First-principles data

formula; space group; functional; remark; result
Ta4Nb3Mo; P4/mmm; DFT-r2SCAN; metallic, and in good metals electrons carry most of the heat; "κ_e (Wiedemann–Franz, 300 K) 41 W m⁻¹ K⁻¹; B/G 3.96; v_l 4.54 km/s; transverse elastic wave velocity v_t 1.97 km/s; Debye sound velocity v_D 2.23 km/s; Debye temperature T_D 255 K; κ_L,min 0.70 W m⁻¹ K⁻¹"
Y2Ta2GeSi; P4mm; DFT-r2SCAN; metallic, and in good metals electrons carry most of the heat; "κ_e (Wiedemann–Franz, 300 K) 8.6 W m⁻¹ K⁻¹; B/G 1.80; v_l 4.80 km/s; transverse elastic wave velocity v_t 2.71 km/s; Debye sound velocity v_D 3.02 km/s; Debye temperature T_D 326 K; κ_L,min 0.75 W m⁻¹ K⁻¹"
hexagonal ZrRu₂; P6₃/mmc; DFT-r2SCAN; metallic, and in good metals electrons carry most of the heat; "κ_e (Wiedemann–Franz, 300 K) 6.3 W m⁻¹ K⁻¹; B/G 3.45; v_l 5.70 km/s; transverse elastic wave velocity v_t 2.61 km/s; Debye sound velocity v_D 2.94 km/s; Debye temperature T_D 345 K; κ_L,min 0.94 W m⁻¹ K⁻¹"
rhombohedral Ba₁₂PtAu₆; R3̄; DFT-r2SCAN; metallic, and in good metals electrons carry most of the heat; "κ_e (Wiedemann–Franz, 300 K) 4.0 W m⁻¹ K⁻¹; B/G 2.75; v_l 2.24 km/s; transverse elastic wave velocity v_t 1.11 km/s; Debye sound velocity v_D 1.25 km/s; Debye temperature T_D 105 K; κ_L,min 0.20 W m⁻¹ K⁻¹"
ScMgCu2; P63/mmc; DFT-r2SCAN; metallic, and in good metals electrons carry most of the heat; "κ_e (Wiedemann–Franz, 300 K) 35 W m⁻¹ K⁻¹; B/G 2.35; v_l 5.24 km/s; transverse elastic wave velocity v_t 2.73 km/s; Debye sound velocity v_D 3.06 km/s; Debye temperature T_D 357 K; κ_L,min 0.92 W m⁻¹ K⁻¹"
V₂ZnC MAX phase; -; DFT-r2SCAN; metallic, and in good metals electrons carry most of the heat; "κ_e (Wiedemann–Franz, 300 K) 13 W m⁻¹ K⁻¹; B/G 1.60; v_l 7.14 km/s; transverse elastic wave velocity v_t 4.17 km/s; Debye sound velocity v_D 4.63 km/s; Debye temperature T_D 605 K; κ_L,min 1.7 W m⁻¹ K⁻¹"
rhombohedral La₂Rh₃Au; R3̄m; DFT-r2SCAN; metallic, and in good metals electrons carry most of the heat; "κ_e (Wiedemann–Franz, 300 K) 15 W m⁻¹ K⁻¹; B/G 3.37; v_l 4.13 km/s; transverse elastic wave velocity v_t 1.91 km/s; Debye sound velocity v_D 2.15 km/s; Debye temperature T_D 238 K; κ_L,min 0.61 W m⁻¹ K⁻¹"
antiperovskite Mn₃RhN; -; DFT-r2SCAN; metallic, and in good metals electrons carry most of the heat; "electronic thermal conductivity at 300 K from the Wiedemann–Franz law (PBEsol) 17 W m⁻¹ K⁻¹; B/G 1.70; v_l 6.03 km/s; transverse elastic wave velocity v_t 3.46 km/s; Debye sound velocity v_D 3.85 km/s; Debye temperature T_D 499 K; κ_L,min 1.4 W m⁻¹ K⁻¹"
ZnMn2Te4; Fd-3m; r²SCAN+rVV10; metallic, and in good metals electrons carry most of the heat; "electronic thermal conductivity at 300 K from the Wiedemann–Franz law (PBEsol) 10 W m⁻¹ K⁻¹; B/G 3.43; v_l 3.51 km/s; transverse elastic wave velocity v_t 1.61 km/s; Debye sound velocity v_D 1.82 km/s; Debye temperature T_D 180 K; κ_L,min 0.42 W m⁻¹ K⁻¹"
tetragonal TiRhPtIn; I4̄m2; DFT-r2SCAN; metallic, and in good metals electrons carry most of the heat; "κ_e (Wiedemann–Franz, 300 K) 32 W m⁻¹ K⁻¹; B/G 2.68; v_l 4.93 km/s; transverse elastic wave velocity v_t 2.46 km/s; Debye sound velocity v_D 2.76 km/s; Debye temperature T_D 327 K; κ_L,min 0.87 W m⁻¹ K⁻¹"
rhombohedral Pd₃Pt₅; R3̄m; DFT-r2SCAN; metallic, and in good metals electrons carry most of the heat; "κ_e (Wiedemann–Franz, 300 K) 60 W m⁻¹ K⁻¹; B/G 3.59; v_l 4.26 km/s; transverse elastic wave velocity v_t 1.92 km/s; Debye sound velocity v_D 2.17 km/s; Debye temperature T_D 261 K; κ_L,min 0.74 W m⁻¹ K⁻¹"
tetragonal CaNi₄GeP₂; P4/mmm; DFT-r2SCAN; metallic, and in good metals electrons carry most of the heat; "κ_e (Wiedemann–Franz, 300 K) 35 W m⁻¹ K⁻¹; B/G 2.32; v_l 5.95 km/s; transverse elastic wave velocity v_t 3.11 km/s; Debye sound velocity v_D 3.48 km/s; Debye temperature T_D 433 K; κ_L,min 1.2 W m⁻¹ K⁻¹"